Compound; Symmetry; Case; Method; Remark; Result
polar orthorhombic (Pca21) ZrO2 with Sc on 18.8% of the cation sites and compensating vacancies on 4.69% of the O sites; -; stress-free, one quasi-random Zr26Sc6O61 cell; HSE; "not checked against measurements; the polar phase is strongly distorted; a more distorted form of the stress-free polar phase is lower"; "BH 167 GPa; Hill shear modulus, GH 68 GPa"
non-crystalline In2O3; -; "O atom (bonded to 4 In; 3.34 Å from the defect) at an O vacancy (charge 0; the missing O was bonded to 3 In; nearest metals In at 1.8 Å, In at 1.8 Å, In at 2.5 Å, In at 3.4 Å and In at 3.7 Å)"; LAK on r2SCAN geometries; "such values missed their lab check; a learned potential made the glass"; NQCC C_Q for ¹⁷O -1.71 MHz
slab model of the orthorhombic Pca21 HfO2 (011) surface (free-standing, 8 cation layers); -; c as the polar axis, uptake of 1 HF per surface in a 37 Å² cell; r2SCAN+rVV10; "not checked against measurements; it may have no barrier to the lower form; sensitive to the arrangement of H; only metastable"; ΔE_vac (P+ surface minus P− surface) -2.26 eV
fluorinated monoclinic HfO2(-111), with 18.3 F per nm²; -; reaction Hf(acac)2* + F* + Hacac(g) → Hf(acac)3* + HF(g) at a top Hf atom (originally bonded to already come out onto the surface, 6.3 Å from its site, and has 6 F), in a rebuilt form of the surface, 1.31 nm² cell; r2SCAN+rVV10; "not checked against measurements; crowded by its periodic images; the surface has many rebuilt forms, and lower ones may exist; the surface is metastable, as it has a lower form"; ligand uptake energy (negative = exothermic) -0.06 eV
InGaZnO4 (R3m) with W on 25% of the In sites (3.1×10²¹ cm⁻³); -; crystal with Ga and Zn in separate layers, periodic array of neutral dopants, at the undoped r2SCAN lattice, no spin-orbit coupling; TASK on r2SCAN geometries; "the same calculation in HSE06 missed its lab check; dopant states pin the Fermi level, so the carrier count is an estimate"; "increase in the optical gap ΔEg,opt (undoped host, rigid bands, equal electron density) 0.360 eV; optical effective mass for the same electron doping modeled by a rigid Fermi-level shift in the undoped host 0.318 m_e; bare plasma frequency ωp of the pristine host under rigid-band n-type doping to the same carrier density 0.816 eV"
dissociative (e,2e) ionization of gas-phase Ag(NH3) to NH3⁺ and neutral Ag; -; -; CCSD(T)//ωB97X-D3(BJ); not checked against measurements; reaction threshold energy from thermochemistry at 0 K 10.37 eV
gas-phase ion-pair formation e⁻ + Al(iPr) → Al⁺ + iPr⁻ + e⁻; -; -; B2GP-PLYP-D3(BJ)//ωB97X-D3(BJ); not checked against measurements; reaction threshold energy from thermochemistry at 0 K 8.75 eV
orthorhombic LaCuGe2; Cmcm; structure optimized with r2SCAN, axes chosen so that b > a > c; PBEsol + Boltzmann transport with a constant mean free path; not checked against measurements; "orbital magnetoresistance with the field perpendicular to the current (three-axis average, field × mean free path = 100 T nm) 4.6 %; orbital magnetoresistance with the field perpendicular to the current (three-axis average, field × mean free path = 1000 T nm) 110 %; longitudinal orbital magnetoresistance Δρ/ρ at Bℓ = 100 T nm, averaged over three axes 2.6 %; longitudinal orbital magnetoresistance Δρ/ρ at Bℓ = 1000 T nm, averaged over three axes 42 %"